formula & symmetry & functional & B$_0$ [GPa] \\
\hline
BaPb$_2$As$_2$ & P-3m1, #164 & PBEsol & 37 \\
TiAlN$_2$ & P-4m2, #115 & PBEsol & 200 \\